{"formula": "(100)-oriented SbTi5 surface", "sg": "Cmmm", "case": "12.0 Å film", "xc": "r²SCAN+SOC", "electronic DOS in a window of about ±0.2 eV centered on the Fermi energy [states/eV per atom]": 1.162}